Computed values

| Crystal | Symmetry | System | Functional | Result |
|---|---|---|---|---|
| CaCoSb2 | P4/nmm | - | PBEsol+SOC | density of states within about 0.2 eV of the Fermi energy 0.534 states/eV per atom; maximum spin magnetic moment on a single atom 0.588 Bohr magnetons; largest magnitude of the atomic orbital moment μ_L 0.044 Bohr magnetons |
| trigonal AlAu6La2 | No. 164 | ε_[0001] = -1.6%, uniaxial | r²SCAN | density of states within about 0.2 eV of the Fermi energy 0.400 states/eV per atom; uniaxial stress (tension positive) -1.076 GPa |
| RbSnTe2 | I4/mcm | - | MS1 | density of states within about 0.2 eV of the Fermi energy 0.329 states/eV per atom |
| cubic Ni3Si | No. 225 | - | LDA | density of states within about 0.2 eV of the Fermi energy 0.626 states/eV per atom; average Fermi velocity 4.755 10⁵ m/s |